Calculated properties

BeO (F-43m, cubic) by r2SCAN+D4 → isotropic shear modulus μ (Hill approximation) 166.6 GPa, E<sub>Hill</sub> 400.3 GPa, elastic constant C<sub>11</sub> 360.9 GPa, elastic constant C<sub>12</sub> 154.6 GPa, elastic constant C<sub>44</sub> 229.8 GPa [expt.: BeO (P63mc): shear modulus 165 GPa (293 K, polycrystal average from single-crystal data); BeO (hexagonal, P63mc): Young's modulus 386 GPa (293 K)]
sphalerite ZnSe by SevenNet-l3i5 (machine-learned potential) → isotropic shear modulus μ (Hill approximation) 20.83 GPa, E<sub>Hill</sub> 55.82 GPa, elastic constant C<sub>11</sub> 74.13 GPa, elastic constant C<sub>12</sub> 50.10 GPa, elastic constant C<sub>44</sub> 30.11 GPa [expt.: shear modulus 29.1 GPa, Young's modulus 67 GPa (polycrystal, standard CVD), C11 81 GPa (298 K), C12 50.6 GPa (298 K), C44 44.1 GPa (cubic ZnS structure)]
TiNiCuCd (P4mm, tetragonal) by MACE-MPA-0 (machine-learned potential) → isotropic shear modulus μ (Hill approximation) 40.06 GPa, E<sub>Hill</sub> 106.4 GPa, elastic constant C<sub>11</sub> 142.3 GPa, elastic constant C<sub>12</sub> 103.1 GPa, elastic constant C<sub>13</sub> 79.58 GPa, elastic constant C<sub>33</sub> 125.4 GPa
FeCoNi (P3m1, trigonal) by MEAM (force field) → isotropic shear modulus μ (Hill approximation) 76.33 GPa, E<sub>Hill</sub> 203.2 GPa, elastic constant C<sub>11</sub> 315.6 GPa, elastic constant C<sub>12</sub> 144.8 GPa, elastic constant C<sub>13</sub> 135.2 GPa, elastic constant C<sub>33</sub> 339.6 GPa [expt.: FeCoNi (fcc, Fm-3m): shear modulus 62.1 GPa, Young's modulus 162.3 GPa (tensile test)]
Mg<sub>2</sub>PBr (R3m, rhombohedral) by PBE+D3(BJ) → isotropic shear modulus μ (Hill approximation) 11.39 GPa, E<sub>Hill</sub> 30.55 GPa, elastic constant C<sub>11</sub> 69.77 GPa, elastic constant C<sub>12</sub> 40.50 GPa, elastic constant C<sub>13</sub> 14.73 GPa
Sc<sub>3</sub>BSn (Pm-3m, cubic) by GGA-PBEsol → isotropic shear modulus μ (Hill approximation) 73.32 GPa, E<sub>Hill</sub> 172.5 GPa, elastic constant C<sub>11</sub> 208.9 GPa, elastic constant C<sub>12</sub> 28.83 GPa, elastic constant C<sub>44</sub> 63.90 GPa, Hill-averaged Poisson ratio 0.176
PbHf<sub>2</sub>W<sub>2</sub>S<sub>6</sub> (P4/mmm, tetragonal) by PET-OMAD-S (machine-learned potential) → isotropic shear modulus μ (Hill approximation) 47.50 GPa, E<sub>Hill</sub> 123.5 GPa, elastic constant C<sub>11</sub> 268.2 GPa, elastic constant C<sub>12</sub> 39.81 GPa, elastic constant C<sub>13</sub> 55.01 GPa, elastic constant C<sub>33</sub> 130.7 GPa
Hf2SiN4 (Fd-3m) by GGA-PBEsol → isotropic shear modulus μ (Hill approximation) 147.2 GPa, E<sub>Hill</sub> 369.4 GPa, elastic constant C<sub>11</sub> 444.4 GPa, elastic constant C<sub>12</sub> 154.4 GPa, elastic constant C<sub>44</sub> 148.7 GPa, Hill-averaged Poisson ratio 0.255
Sc5InN6 (C2/m) by PET-MAD-S 1.6+D3(BJ) (machine-learned potential) → isotropic shear modulus μ (Hill approximation) 151.4 GPa, E<sub>Hill</sub> 362.4 GPa, Hill-averaged Poisson ratio 0.196, v<sub>L</sub> (polycrystal) 8.813 km/s, polycrystalline shear wave velocity 5.418 km/s, θ<sub>D</sub> from elastic constants 791.8 K
BaI<sub>2</sub> (P-62m, hexagonal) by GGA-PBE → isotropic shear modulus μ (Hill approximation) 7.99 GPa, E<sub>Hill</sub> 21.40 GPa, elastic constant C<sub>11</sub> 33.06 GPa, elastic constant C<sub>12</sub> 21.56 GPa, elastic constant C<sub>13</sub> 15.89 GPa
In<sub>8</sub>Se<sub>5</sub>S<sub>3</sub> (P3m1, trigonal) by MACE-MPA-0+D3(BJ) (machine-learned potential) → isotropic shear modulus μ (Hill approximation) 15.50 GPa, E<sub>Hill</sub> 39.24 GPa, elastic constant C<sub>11</sub> 70.48 GPa, elastic constant C<sub>12</sub> 27.04 GPa, elastic constant C<sub>13</sub> 8.88 GPa, elastic constant C<sub>33</sub> 38.40 GPa
ZnTe (F-43m, cubic) by PBE+D3(BJ) → isotropic shear modulus μ (Hill approximation) 22.63 GPa, E<sub>Hill</sub> 59.49 GPa, elastic constant C<sub>44</sub> 30.88 GPa [expt.: shear modulus 23.5 GPa, Young's modulus 61 GPa (literature aggregate value), C44 31.2 GPa (cubic)]